Simulation summary

| crystal | symmetry | system | method | remark | result | experimental value |
|---|---|---|---|---|---|---|
| WMo2Se2Te4 | P-6m2, hexagonal | - | HSE06 | doubtful: it includes the strain energy of another functional's geometry | formation energy -0.40 eV per atom | - |
| TiIr4Al5 | P4/mmm | - | LDA | - | average DOS within approximately ±0.2 eV of the Fermi level 0.294 states/eV per atom | - |
| BiInO3 | R3c, rhombohedral | - | DD-RSH-CAM | - | calculated direct band gap 5.242 eV | - |
| AlVO4 | F-43m, cubic | (001) plane strained biaxially by +1% | BLYP+U | - | energy difference ΔE with respect to the unstrained lattice 0.975 meV/atom; mean in-plane stress σ∥ (positive = tensile) 0.720 GPa | - |
| TiTaNb2 | F-43m, cubic | - | PBEsol | - | average DOS within approximately ±0.2 eV of the Fermi level 1.762 states/eV per atom; ⟨vF⟩ 4.182 10⁵ m/s; Voigt–Reuss–Hill shear modulus 34.51 GPa; VRH Young's modulus 96.96 GPa; second-order elastic constant C11 225.5 GPa; second-order elastic constant C12 142.4 GPa | - |
| Ta2VMo | Fm-3m, cubic | - | HSE06 | - | bulk modulus B0 226 GPa | - |
| SiC | P42/mnm | - | evGW0@r2SCAN | - | calculated Eg 3.10 eV | SiC (hexagonal, P63mc): band gap = 2.86 eV (single crystal) |
| AsSeCl | P3m1, trigonal | at a pressure of 4 GPa | rVV10 | without LO-TO splitting | highest-frequency Γ mode without LO–TO splitting 275 cm⁻¹ | - |
| ordered In0.5Ga0.5Sb | P3m1, trigonal | - | PET-MAD-S 1.6 (machine-learned potential) | - | formation energy -0.22 eV per atom | - |
| InAlPAs | Pmm2 | +0.75% uniaxial strain along [001] | r2SCAN+D3(BJ) | - | calculated Eg 1.36 eV | - |
| Hf5TiS6 | P-62m | +2% biaxial strain in the (0001) plane, other dimensions held | r2SCAN | - | average nearest-neighbor distance 2.602 angstrom; d_min(S–first shell) 2.588 angstrom; longest S–X distance (X = first-shell neighbor) 2.638 angstrom | - |
| Nb2VCu2 | Fmmm, orthorhombic | - | r2SCAN | - | average DOS within approximately ±0.4 eV of the Fermi level 0.635 states/eV per atom | - |